Relaxed structures from a DFT study of these cases:
- the reaction Zn(Me2amd)* + F* + H(Me2amd)(g) → Zn(Me2amd)2* + HF(g) (Me2amd = N,N'-dimethylacetamidinate) at the added Zn atom (originally bonded to 5 F) on ZnF2(110) with one added ZnF2 unit
- the reaction Zn(Me2amd)2* → Zn(Me2amd)2(g) (Me2amd = N,N'-dimethylacetamidinate) at the added Zn atom (originally bonded to 5 F) on ZnF2(110) with one added ZnF2 unit
- the reaction Zn* + 2 F* → ZnF2(g) at the added Zn atom (originally bonded to 5 F) on ZnF2(110) with one added ZnF2 unit
- the reaction Zn* + 2 F* + 2 H(Me2amd)(g) → Zn(Me2amd)2(g) + 2 HF(g) (Me2amd = N,N'-dimethylacetamidinate) at the added Zn atom (originally bonded to 5 F) on ZnF2(110) with one added ZnF2 unit
- the etch reaction ZnF2(s) + 2 H(Me2amd)(g) → Zn(Me2amd)2(g) + 2 HF(g) (Me2amd = N,N'-dimethylacetamidinate) of bulk ZnF2 (P42/mnm)
- the added Zn atom (originally bonded to 5 F) carrying 1 Me2amd (the surface has 1 F fewer; Me2amd = N,N'-dimethylacetamidinate) on ZnF2(110) with one added ZnF2 unit
- the added Zn atom (originally bonded to 5 F) carrying 2 Me2amd (the surface has 2 F fewer; Me2amd = N,N'-dimethylacetamidinate) on ZnF2(110) with one added ZnF2 unit

They can include metastable forms and reference structures, such as a clean host or a free molecule. Learned potentials proposed many of the starting structures, and made any amorphous part.

A slab (C8F96H18N4Zn49), relaxed in r2SCAN+rVV10 with the first 40 atoms held:
175
Lattice="13.2354 0 0 6.6177 12.4841 0 0 0 30" pbc="T T F"
F 0.038 0 6
F 6.654 0 6
F 6.655 3.121 6
F 13.273 3.121 6
F 6.655 6.242 6
F 13.272 6.242 6
F 6.656 9.364 6
F 13.272 9.363 6
F 4.474 1.561 6.997
F 11.092 1.561 6.997
F 4.474 4.682 6.997
F 11.091 4.682 6.997
F 4.474 7.803 6.997
F 11.091 7.803 6.997
F 11.091 10.924 6.997
F 17.709 10.924 6.997
Zn 6.56 1.561 7.133
Zn 13.178 1.561 7.133
Zn 6.56 4.682 7.133
Zn 13.178 4.682 7.133
Zn 6.56 7.803 7.133
Zn 13.178 7.803 7.133
Zn 6.56 10.924 7.133
Zn 13.178 10.924 7.133
F 2.024 1.561 7.246
F 8.642 1.561 7.245
F 8.642 4.682 7.246
F 15.259 4.682 7.246
F 8.642 7.803 7.246
F 15.259 7.803 7.245
F 8.642 10.924 7.246
F 15.259 10.924 7.246
Zn 3.267 0 7.312
Zn 9.885 0 7.311
Zn 3.267 3.121 7.311
Zn 9.884 3.121 7.311
Zn 9.884 6.242 7.312
Zn 16.502 6.242 7.311
Zn 9.884 9.363 7.312
Zn 16.502 9.363 7.311
F 6.471 0 8.546
F 13.084 6.245 8.546
F 13.069 9.355 8.536
F 6.467 3.128 8.555
F 13.083 3.128 8.552
F 6.473 6.244 8.555
F 6.466 9.364 8.553
F 19.707 12.479 8.552
F 10.01 0.035 9.256
F 3.377 3.12 9.258
F 10.001 3.168 9.283
F 3.368 6.234 9.263
F 9.991 6.256 9.307
F 10.001 9.341 9.304
F 16.615 9.361 9.257
F 9.985 12.418 9.269
F 1.312 1.559 10.428
F 14.548 10.935 10.408
Zn 6.611 0.012 10.542
Zn 3.297 1.534 10.502
F 7.925 1.576 10.468
Zn 13.216 3.112 10.541
F 7.92 4.674 10.523
F 14.545 4.684 10.468
Zn 6.611 6.245 10.54
Zn 13.219 6.238 10.526
F 7.922 7.815 10.511
F 14.547 7.797 10.453
Zn 16.532 7.799 10.544
Zn 6.598 9.362 10.544
Zn 13.213 9.378 10.496
F 7.933 10.906 10.506
Zn 16.534 10.932 10.516
Zn 6.617 12.477 10.545
F 5.277 1.548 10.602
Zn 9.921 1.6 10.57
F 11.917 1.554 10.648
Zn 6.592 3.12 10.555
Zn 3.296 4.671 10.553
F 5.272 4.684 10.628
F 5.27 7.806 10.616
F 18.516 10.93 10.636
Zn 9.917 4.704 10.671
F 11.926 4.689 10.687
Zn 9.919 7.831 10.689
F 11.935 7.795 10.709
Zn 9.921 10.86 10.672
F 11.915 10.938 10.655
F 3.228 0.039 11.836
F 3.224 3.105 11.846
F 16.448 9.363 11.841
F 16.438 12.464 11.806
F 9.9 3.083 11.907
F 16.461 6.238 11.856
F 9.845 6.277 11.936
F 9.945 9.361 12.019
F 0.103 0.008 12.549
F 13.438 3.082 12.544
F 6.569 6.262 12.531
F 6.615 9.371 12.547
F 13.418 9.426 12.474
F 6.73 0.03 12.558
F 6.525 3.062 12.557
F 13.456 6.258 12.574
F 8.555 4.579 13.63
F 11.278 4.745 13.603
Zn 9.958 0.002 13.738
Zn 13.343 7.866 13.741
Zn 3.333 0.011 13.776
F 11.226 1.511 13.82
Zn 3.282 3.111 13.786
Zn 3.342 6.237 13.794
Zn 16.583 9.373 13.781
Zn 9.967 3.161 13.948
Zn 6.586 4.654 13.919
Zn 13.238 4.654 13.878
Zn 9.755 6.121 13.947
Zn 6.655 7.809 13.919
Zn 6.662 10.932 13.939
F 17.819 10.929 13.919
F 8.707 10.971 13.92
F 11.244 11.011 13.867
Zn 13.28 10.988 13.92
F 8.716 1.5 14.034
F 4.553 1.574 14
Zn 6.656 1.573 14.013
Zn 13.256 1.55 13.964
F 4.517 4.658 13.982
F 4.554 7.81 13.961
F 8.702 7.835 13.971
F 11.282 7.761 14.014
F 2.092 1.567 14.132
F 15.299 4.707 14.11
F 15.352 7.785 14.103
F 15.368 10.921 14.089
Zn 9.997 9.392 14.255
F 13.318 9.36 14.991
F 13.162 3.152 15.12
F 6.57 6.23 15.073
F 6.588 9.361 15.11
F 19.827 12.481 15.143
F 6.618 0 15.174
F 6.629 3.141 15.157
F 13.138 6.283 15.191
N 10.219 3.468 15.93
N 10.006 5.824 15.971
Zn 11.519 7.081 16.006
H 9.909 1.434 16.202
H 8.661 7.418 16.335
N 10.113 9.663 16.275
H 8.112 10.273 16.278
H 9.227 11.635 16.363
H 11.576 1.962 16.502
C 10.523 2.222 16.635
C 10.328 4.583 16.559
C 9.06 10.6 16.695
H 8.058 5.839 16.839
C 8.94 6.478 16.802
N 11.937 8.528 17.135
C 11.191 9.622 17.064
H 13.871 9.358 17.395
H 12.533 11.207 17.403
H 13.745 7.618 17.62
H 10.29 2.275 17.697
H 9.286 6.697 17.817
C 13.235 8.565 17.795
H 8.952 10.614 17.782
C 11.623 10.815 17.87
H 10.888 11.611 17.865
C 10.817 4.625 17.987
H 11.73 4.033 18.071
H 11.028 5.646 18.302
H 10.086 4.205 18.681
H 13.137 8.701 18.876
H 11.866 10.554 18.9

A slab (C8F96H18N4Zn49), relaxed in r2SCAN+rVV10 with the first 40 atoms held:
175
Lattice="13.2354 0 0 6.6177 12.4841 0 0 0 30" pbc="T T F"
F 0.038 0 6
F 6.654 0 6
F 6.655 3.121 6
F 13.273 3.121 6
F 6.655 6.242 6
F 13.272 6.242 6
F 6.656 9.364 6
F 13.272 9.363 6
F 4.474 1.561 6.997
F 11.092 1.561 6.997
F 4.474 4.682 6.997
F 11.091 4.682 6.997
F 4.474 7.803 6.997
F 11.091 7.803 6.997
F 11.091 10.924 6.997
F 17.709 10.924 6.997
Zn 6.56 1.561 7.133
Zn 13.178 1.561 7.133
Zn 6.56 4.682 7.133
Zn 13.178 4.682 7.133
Zn 6.56 7.803 7.133
Zn 13.178 7.803 7.133
Zn 6.56 10.924 7.133
Zn 13.178 10.924 7.133
F 2.024 1.561 7.246
F 8.642 1.561 7.245
F 8.642 4.682 7.246
F 15.259 4.682 7.246
F 8.642 7.803 7.246
F 15.259 7.803 7.245
F 8.642 10.924 7.246
F 15.259 10.924 7.246
Zn 3.267 0 7.312
Zn 9.885 0 7.311
Zn 3.267 3.121 7.311
Zn 9.884 3.121 7.311
Zn 9.884 6.242 7.312
Zn 16.502 6.242 7.311
Zn 9.884 9.363 7.312
Zn 16.502 9.363 7.311
F 6.462 9.355 8.549
F 6.462 0 8.557
F 13.081 0.004 8.557
F 6.463 3.123 8.553
F 13.079 3.122 8.556
F 6.463 6.246 8.554
F 13.086 6.24 8.555
F 13.086 9.364 8.556
F 10.013 0.004 9.26
F 3.403 3.116 9.262
F 10.015 3.145 9.262
F 3.407 6.24 9.264
F 9.988 6.281 9.291
F 9.989 9.327 9.295
F 16.636 9.363 9.265
F 10.02 12.459 9.264
F 1.319 1.566 10.439
F 7.933 1.552 10.433
F 14.565 4.676 10.432
F 14.565 7.801 10.44
F 7.926 10.936 10.448
F 14.561 10.929 10.437
Zn 3.307 1.554 10.535
Zn 9.924 1.562 10.532
Zn 6.616 3.109 10.546
F 7.918 4.681 10.473
Zn 6.607 6.235 10.536
Zn 13.231 6.241 10.548
F 7.918 7.799 10.543
Zn 6.611 9.38 10.523
Zn 13.229 9.363 10.549
Zn 13.232 0.009 10.564
Zn 13.233 3.123 10.554
Zn 3.307 4.677 10.551
Zn 9.925 4.71 10.569
Zn 16.543 7.803 10.551
Zn 9.923 10.893 10.587
Zn 16.539 10.925 10.556
F 18.517 10.947 10.629
Zn 13.23 12.48 10.56
F 5.294 1.556 10.665
F 11.911 1.567 10.67
F 5.29 4.665 10.653
F 11.924 4.679 10.676
F 5.293 7.802 10.664
Zn 9.924 7.808 10.725
F 11.924 7.801 10.672
F 11.921 10.924 10.679
F 3.207 0.026 11.828
F 9.808 3.097 11.816
F 9.845 0 11.856
F 3.239 3.125 11.86
F 9.841 6.178 11.915
F 16.482 6.239 11.856
F 9.826 9.424 11.937
F 16.484 9.36 11.862
F 13.492 6.209 12.54
F 13.481 9.395 12.538
F 6.607 9.457 12.516
F 0.107 0.023 12.579
F 6.779 0.021 12.572
F 6.726 3.081 12.56
F 13.414 3.103 12.562
F 6.581 6.188 12.565
F 11.301 7.8 13.491
F 8.625 7.773 13.7
Zn 3.362 0.001 13.768
Zn 3.357 3.126 13.806
Zn 9.966 3.111 13.752
F 11.235 4.62 13.781
Zn 3.323 6.24 13.798
Zn 6.638 7.856 13.771
Zn 16.56 9.365 13.808
F 11.23 10.967 13.82
Zn 16.591 12.478 13.802
F 4.602 1.577 13.923
F 11.212 1.552 13.9
Zn 6.687 4.642 13.912
Zn 13.28 4.679 13.94
Zn 13.261 7.81 13.9
Zn 6.679 1.549 14.02
Zn 13.296 1.568 14.003
F 4.605 4.705 13.984
Zn 10.034 6.289 13.952
F 4.589 7.79 13.954
Zn 9.948 9.303 14.002
Zn 6.684 10.945 14.005
Zn 13.269 10.924 13.956
F 17.821 10.907 13.973
F 2.146 1.569 14.129
F 8.758 1.551 14.136
F 8.723 4.621 14.054
F 15.376 4.677 14.138
F 15.366 7.8 14.128
F 15.365 10.932 14.124
F 8.728 10.992 14.072
F 6.606 3.145 15.146
F 13.205 3.144 15.137
F 6.768 6.298 15.12
F 13.146 6.258 15.095
F 6.678 9.31 15.084
F 13.214 9.345 15.107
F 13.196 0.01 15.166
F 13.206 12.466 15.156
N 10.262 8.926 15.942
N 10.044 6.598 15.975
H 9.891 4.531 16.248
H 9.925 10.942 16.309
H 11.552 5.134 16.405
Zn 8.088 6.759 16.516
C 10.585 7.779 16.473
H 11.617 10.46 16.533
C 10.506 5.347 16.63
C 10.579 10.151 16.68
H 12.211 6.89 17.5
H 7.363 9.966 17.452
H 10.356 5.374 17.71
C 11.492 7.692 17.661
H 10.375 10.042 17.746
H 12.038 8.617 17.806
N 7.471 7.969 17.961
H 7.368 3.705 18.061
N 7.503 5.764 18.182
C 7.158 9.331 18.312
H 10.925 7.46 18.567
H 6.1 9.469 18.57
C 7.187 6.927 18.738
C 7.227 4.492 18.802
H 6.196 4.411 19.164
H 7.756 9.699 19.158
H 7.895 4.276 19.647
H 5.463 7.088 19.98
C 6.551 7.062 20.087
H 6.853 7.99 20.57
H 6.803 6.221 20.73

A slab (C8F96H18N4Zn49), relaxed in r2SCAN+rVV10 with the first 40 atoms held:
175
Lattice="13.2354 0 0 6.6177 12.4841 0 0 0 30" pbc="T T F"
F 0.038 0 6
F 6.654 0 6
F 6.655 3.121 6
F 13.273 3.121 6
F 6.655 6.242 6
F 13.272 6.242 6
F 6.656 9.364 6
F 13.272 9.363 6
F 4.474 1.561 6.997
F 11.092 1.561 6.997
F 4.474 4.682 6.997
F 11.091 4.682 6.997
F 4.474 7.803 6.997
F 11.091 7.803 6.997
F 11.091 10.924 6.997
F 17.709 10.924 6.997
Zn 6.56 1.561 7.133
Zn 13.178 1.561 7.133
Zn 6.56 4.682 7.133
Zn 13.178 4.682 7.133
Zn 6.56 7.803 7.133
Zn 13.178 7.803 7.133
Zn 6.56 10.924 7.133
Zn 13.178 10.924 7.133
F 2.024 1.561 7.246
F 8.642 1.561 7.245
F 8.642 4.682 7.246
F 15.259 4.682 7.246
F 8.642 7.803 7.246
F 15.259 7.803 7.245
F 8.642 10.924 7.246
F 15.259 10.924 7.246
Zn 3.267 0 7.312
Zn 9.885 0 7.311
Zn 3.267 3.121 7.311
Zn 9.884 3.121 7.311
Zn 9.884 6.242 7.312
Zn 16.502 6.242 7.311
Zn 9.884 9.363 7.312
Zn 16.502 9.363 7.311
F 6.471 0 8.546
F 13.083 6.245 8.547
F 13.069 9.355 8.537
F 6.466 3.128 8.555
F 13.083 3.129 8.552
F 6.473 6.244 8.555
F 6.465 9.364 8.553
F 19.707 12.479 8.553
F 10.011 0.034 9.257
F 3.379 3.121 9.258
F 10.002 3.168 9.283
F 3.369 6.235 9.263
F 9.992 6.256 9.307
F 10.002 9.341 9.304
F 16.616 9.362 9.258
F 9.987 12.418 9.269
F 1.313 1.559 10.425
F 14.549 10.935 10.407
Zn 6.612 0.012 10.543
Zn 3.298 1.534 10.5
F 7.926 1.576 10.467
Zn 13.217 3.112 10.541
F 7.92 4.674 10.522
F 14.546 4.685 10.466
Zn 6.612 6.245 10.54
Zn 13.219 6.239 10.525
F 7.923 7.814 10.511
F 14.547 7.798 10.453
Zn 16.532 7.799 10.543
Zn 6.599 9.362 10.545
Zn 13.214 9.378 10.498
F 7.933 10.906 10.505
Zn 16.535 10.932 10.516
Zn 6.618 12.478 10.544
F 5.278 1.548 10.603
Zn 9.922 1.6 10.57
F 11.918 1.555 10.648
Zn 6.593 3.12 10.554
Zn 3.297 4.672 10.553
F 5.273 4.684 10.63
F 5.27 7.806 10.617
F 18.517 10.93 10.638
Zn 9.918 4.703 10.67
F 11.927 4.69 10.687
Zn 9.919 7.831 10.688
F 11.935 7.795 10.711
Zn 9.922 10.86 10.671
F 11.916 10.938 10.656
F 3.227 0.04 11.834
F 3.222 3.105 11.845
F 16.448 9.363 11.841
F 16.437 12.464 11.807
F 9.9 3.082 11.908
F 16.461 6.239 11.856
F 9.845 6.277 11.936
F 9.944 9.361 12.019
F 0.105 0.009 12.55
F 13.44 3.083 12.544
F 6.571 6.263 12.532
F 6.616 9.371 12.547
F 13.422 9.427 12.477
F 6.733 0.028 12.559
F 6.527 3.062 12.557
F 13.458 6.258 12.574
F 8.556 4.578 13.63
F 11.279 4.744 13.601
Zn 9.957 0.001 13.738
Zn 13.346 7.866 13.741
Zn 3.335 0.012 13.772
F 11.226 1.509 13.817
Zn 3.28 3.111 13.785
Zn 3.344 6.238 13.793
Zn 16.586 9.373 13.78
Zn 9.968 3.16 13.947
Zn 6.586 4.653 13.918
Zn 13.239 4.654 13.877
Zn 9.756 6.12 13.946
Zn 6.657 7.809 13.921
Zn 6.663 10.932 13.938
F 17.82 10.929 13.917
F 8.708 10.971 13.917
F 11.245 11.011 13.86
Zn 13.28 10.987 13.926
F 8.716 1.5 14.034
Zn 13.256 1.549 13.964
F 4.553 1.575 13.999
Zn 6.656 1.573 14.012
F 4.518 4.657 13.98
F 4.557 7.81 13.961
F 8.703 7.834 13.971
F 11.283 7.76 14.015
F 2.092 1.565 14.132
F 15.299 4.707 14.109
F 15.355 7.785 14.105
F 15.369 10.919 14.094
Zn 9.998 9.393 14.252
F 13.312 9.356 14.997
F 13.163 3.151 15.118
F 6.567 6.229 15.074
F 6.593 9.361 15.111
F 19.827 12.479 15.144
F 6.615 0.002 15.173
F 6.629 3.141 15.157
F 13.143 6.282 15.191
N 10.221 3.466 15.929
N 10.01 5.823 15.969
Zn 11.526 7.079 16.003
H 9.925 1.429 16.193
H 8.688 7.432 16.347
N 10.114 9.673 16.269
H 8.115 10.29 16.285
H 9.236 11.649 16.342
H 11.583 1.97 16.514
C 10.527 2.222 16.634
C 10.332 4.582 16.557
C 9.069 10.619 16.689
H 8.054 5.854 16.818
C 8.946 6.479 16.801
C 11.181 9.618 17.072
N 11.918 8.519 17.151
H 13.904 9.226 17.353
H 12.619 11.06 17.637
H 10.279 2.271 17.694
H 10.974 11.67 17.723
H 9.285 6.675 17.822
H 13.637 7.546 17.808
C 13.201 8.545 17.839
H 8.973 10.648 17.777
C 11.593 10.8 17.907
C 10.825 4.623 17.984
H 11.735 4.027 18.065
H 11.039 5.643 18.297
H 10.093 4.206 18.68
H 13.095 8.833 18.889
H 11.581 10.571 18.975
